Relaxed structures from a DFT study of S at the coincidence interface of Ru(0001) with two sheets of graphene

They can include metastable forms and reference structures, such as a clean host or a free molecule. Learned potentials proposed many of the starting structures, and made any amorphous part.

A slab (C64Ru91S), relaxed in r2SCAN+rVV10 with the first 45 atoms held:
156
Lattice="9.4387 2.3355 0 -6.7419 7.0064 0 0 0 32.23" pbc="T T F"
C 0.99 0.979 9.718
C 2.339 0.591 9.763
C 3.349 1.564 9.815
C 0.652 2.34 9.763
C 9.419 2.34 9.763
C -0.696 2.728 9.815
C 8.071 2.727 9.815
C 3.01 2.925 9.8
C 1.661 3.314 9.815
C 5.372 3.507 9.839
C 4.023 3.898 9.829
C 7.733 4.089 9.8
C 6.385 4.48 9.829
C 3.686 5.261 9.839
C 6.048 5.844 9.839
C -4.065 6.236 9.815
C 4.7 6.234 9.829
C 4.363 7.597 9.8
C 3.015 7.985 9.815
C 4.696 1.176 9.93
C 7.061 1.758 9.931
C 5.709 2.147 9.916
C -1.033 4.089 9.93
C -2.381 4.481 9.916
C 1.326 4.673 9.931
C 2.339 5.649 9.916
C -2.72 5.847 9.931
C 2.005 7.013 9.93
C -0.021 5.062 10.002
C -1.71 6.819 10.002
C 0.657 7.403 10.002
C -0.358 6.428 10.066
Ru -0.355 1.76 13.117
Ru 2.34 1.753 13.117
Ru 5.035 1.762 13.11
Ru -1.71 4.089 13.11
Ru 1.001 4.087 13.111
Ru 3.694 4.088 13.114
Ru 6.385 4.1 13.114
Ru -5.756 6.429 13.117
Ru -3.065 6.421 13.111
Ru -0.358 6.428 13.096
Ru 2.343 6.426 13.11
Ru 5.028 6.424 13.114
Ru 0.99 8.775 13.111
S 1.338 2.165 4.311
C 2.039 1.95 6.078
C 0.626 2.359 6.079
C -0.374 1.357 6.376
C 3.038 2.949 6.387
C 0.313 3.734 6.398
C -4.39 7.576 6.377
C 4.705 1.179 6.511
C 9.415 2.351 6.461
C 4.365 2.548 6.499
C -2.041 3.126 6.499
C -1.024 4.103 6.51
C 7.737 4.093 6.49
C 2.687 4.289 6.479
C 1.323 4.682 6.491
C -5.402 6.628 6.459
C -3.054 7.208 6.501
C 7.061 1.765 6.573
C 6.725 3.123 6.561
C -3.379 3.513 6.551
C 5.378 3.518 6.561
C -3.723 4.878 6.561
C 5.041 4.876 6.558
C 3.694 5.265 6.561
C -1.364 5.463 6.587
C -2.714 5.848 6.573
C 0.992 6.044 6.586
C -0.356 6.434 6.595
C 3.353 6.629 6.576
C 2.007 7.018 6.589
C 4.368 7.602 6.551
C -0.699 7.799 6.577
C 1.667 8.382 6.563
Ru -1.706 2.537 15.158
Ru 0.993 2.536 15.155
Ru 3.69 2.534 15.158
Ru 6.384 2.536 15.156
Ru 9.079 2.535 15.156
Ru -3.055 4.869 15.156
Ru -0.357 4.872 15.15
Ru 2.341 4.87 15.156
Ru 5.036 4.87 15.162
Ru -4.402 7.203 15.155
Ru -1.704 7.204 15.15
Ru 0.989 7.205 15.15
Ru 3.686 7.204 15.158
Ru -0.358 1.757 17.288
Ru 2.339 1.756 17.288
Ru 5.036 1.754 17.287
Ru -1.706 4.093 17.287
Ru 0.989 4.093 17.287
Ru 3.686 4.091 17.29
Ru 6.384 4.091 17.29
Ru -5.752 6.427 17.288
Ru -3.054 6.427 17.287
Ru -0.358 6.427 17.284
Ru 2.337 6.427 17.287
Ru 5.035 6.428 17.29
Ru 0.989 8.761 17.287
Ru -1.707 2.534 19.422
Ru 0.99 2.534 19.421
Ru 3.687 2.533 19.422
Ru 6.384 2.533 19.422
Ru 9.08 2.533 19.421
Ru -3.055 4.869 19.422
Ru -0.358 4.869 19.422
Ru 2.338 4.869 19.422
Ru 5.035 4.869 19.422
Ru -4.403 7.204 19.421
Ru -1.706 7.204 19.422
Ru 0.99 7.204 19.422
Ru 3.686 7.204 19.422
Ru -0.358 1.756 21.558
Ru 2.338 1.756 21.558
Ru 5.035 1.756 21.558
Ru -1.706 4.092 21.558
Ru 0.99 4.091 21.558
Ru 3.687 4.091 21.559
Ru 6.384 4.092 21.559
Ru -5.752 6.427 21.558
Ru -3.055 6.427 21.558
Ru -0.358 6.427 21.558
Ru 2.338 6.427 21.558
Ru 5.035 6.427 21.559
Ru 0.99 8.763 21.558
Ru -1.705 2.535 23.689
Ru 0.991 2.535 23.689
Ru 3.688 2.535 23.689
Ru 6.385 2.534 23.689
Ru 9.082 2.535 23.689
Ru -3.054 4.87 23.689
Ru -0.357 4.87 23.689
Ru 2.34 4.87 23.689
Ru 5.036 4.87 23.689
Ru -4.402 7.205 23.689
Ru -1.705 7.205 23.689
Ru 0.991 7.206 23.689
Ru 3.688 7.206 23.689
Ru -0.358 1.757 25.733
Ru 2.339 1.757 25.733
Ru 5.036 1.757 25.733
Ru -1.706 4.093 25.733
Ru 0.991 4.093 25.733
Ru 3.688 4.093 25.733
Ru 6.384 4.093 25.733
Ru -5.751 6.428 25.733
Ru -3.054 6.428 25.733
Ru -0.358 6.428 25.733
Ru 2.339 6.428 25.733
Ru 5.036 6.428 25.733
Ru 0.991 8.764 25.733

A slab (C64Ru91S), relaxed in r2SCAN+rVV10 with the first 45 atoms held:
156
Lattice="9.4387 2.3355 0 -6.7419 7.0064 0 0 0 32.23" pbc="T T F"
C 0.99 0.979 9.718
C 2.339 0.591 9.763
C 3.349 1.564 9.815
C 0.652 2.34 9.763
C 9.419 2.34 9.763
C -0.696 2.728 9.815
C 8.071 2.727 9.815
C 3.01 2.925 9.8
C 1.661 3.314 9.815
C 5.372 3.507 9.839
C 4.023 3.898 9.829
C 7.733 4.089 9.8
C 6.385 4.48 9.829
C 3.686 5.261 9.839
C 6.048 5.844 9.839
C -4.065 6.236 9.815
C 4.7 6.234 9.829
C 4.363 7.597 9.8
C 3.015 7.985 9.815
C 4.696 1.176 9.93
C 7.061 1.758 9.931
C 5.709 2.147 9.916
C -1.033 4.089 9.93
C -2.381 4.481 9.916
C 1.326 4.673 9.931
C 2.339 5.649 9.916
C -2.72 5.847 9.931
C 2.005 7.013 9.93
C -0.021 5.062 10.002
C -1.71 6.819 10.002
C 0.657 7.403 10.002
C -0.358 6.428 10.066
Ru -0.355 1.76 13.117
Ru 2.34 1.753 13.117
Ru 5.035 1.762 13.11
Ru -1.71 4.089 13.11
Ru 1.001 4.087 13.111
Ru 3.694 4.088 13.114
Ru 6.385 4.1 13.114
Ru -5.756 6.429 13.117
Ru -3.065 6.421 13.111
Ru -0.358 6.428 13.096
Ru 2.343 6.426 13.11
Ru 5.028 6.424 13.114
Ru 0.99 8.775 13.111
S -0.468 7.094 4.303
C -0.29 6.381 6.078
C -0.643 7.807 6.071
C -1.327 5.422 6.383
C 1.074 6.016 6.381
C -2.009 8.174 6.372
C 0.394 8.768 6.371
C -0.299 1.355 6.525
C -1.644 1.743 6.535
C 2.061 1.939 6.526
C 0.711 2.334 6.516
C 4.416 2.518 6.476
C 3.07 2.909 6.535
C -1.986 3.104 6.544
C 6.786 3.104 6.475
C -3.331 3.492 6.548
C 5.432 3.496 6.48
C 0.376 3.687 6.477
C -0.978 4.079 6.484
C 2.738 4.273 6.543
C 1.391 4.665 6.483
C 5.097 4.848 6.536
C -3.668 4.854 6.547
C 3.746 5.244 6.548
C -2.653 5.822 6.466
C -5.355 6.607 6.545
C 3.41 6.605 6.546
C -6.704 6.999 6.526
C 2.061 6.989 6.464
C -2.995 7.2 6.457
C -4.344 7.584 6.527
C 1.72 8.367 6.456
C -5.018 5.247 6.556
Ru -1.706 2.537 15.158
Ru 0.993 2.536 15.155
Ru 3.69 2.534 15.158
Ru 6.384 2.536 15.156
Ru 9.079 2.535 15.156
Ru -3.055 4.869 15.156
Ru -0.357 4.872 15.15
Ru 2.341 4.87 15.156
Ru 5.036 4.87 15.162
Ru -4.402 7.204 15.155
Ru -1.704 7.204 15.15
Ru 0.989 7.205 15.15
Ru 3.686 7.204 15.158
Ru -0.358 1.757 17.288
Ru 2.339 1.756 17.288
Ru 5.036 1.754 17.287
Ru -1.706 4.093 17.287
Ru 0.989 4.093 17.287
Ru 3.686 4.091 17.29
Ru 6.384 4.091 17.29
Ru -5.752 6.427 17.288
Ru -3.054 6.427 17.287
Ru -0.358 6.427 17.284
Ru 2.337 6.427 17.287
Ru 5.035 6.428 17.29
Ru 0.989 8.761 17.287
Ru -1.707 2.534 19.422
Ru 0.99 2.534 19.421
Ru 3.687 2.533 19.422
Ru 6.384 2.533 19.422
Ru 9.08 2.533 19.421
Ru -3.055 4.869 19.422
Ru -0.358 4.869 19.422
Ru 2.338 4.869 19.422
Ru 5.035 4.869 19.422
Ru -4.403 7.204 19.421
Ru -1.706 7.204 19.422
Ru 0.99 7.204 19.422
Ru 3.686 7.204 19.422
Ru -0.358 1.756 21.558
Ru 2.338 1.756 21.558
Ru 5.035 1.756 21.558
Ru -1.706 4.092 21.558
Ru 0.99 4.092 21.558
Ru 3.687 4.091 21.558
Ru 6.384 4.092 21.558
Ru -5.752 6.427 21.558
Ru -3.055 6.427 21.558
Ru -0.358 6.427 21.558
Ru 2.338 6.427 21.558
Ru 5.035 6.427 21.558
Ru 0.99 8.763 21.558
Ru -1.705 2.535 23.689
Ru 0.991 2.535 23.689
Ru 3.688 2.535 23.689
Ru 6.385 2.535 23.689
Ru 9.082 2.535 23.689
Ru -3.054 4.87 23.689
Ru -0.357 4.87 23.689
Ru 2.34 4.87 23.689
Ru 5.036 4.87 23.689
Ru -4.402 7.206 23.689
Ru -1.705 7.205 23.689
Ru 0.991 7.206 23.689
Ru 3.688 7.206 23.689
Ru -0.358 1.758 25.733
Ru 2.339 1.757 25.733
Ru 5.036 1.757 25.733
Ru -1.706 4.093 25.733
Ru 0.991 4.093 25.733
Ru 3.688 4.093 25.733
Ru 6.384 4.093 25.733
Ru -5.751 6.428 25.733
Ru -3.054 6.428 25.733
Ru -0.358 6.428 25.733
Ru 2.339 6.428 25.733
Ru 5.036 6.428 25.733
Ru 0.991 8.764 25.733
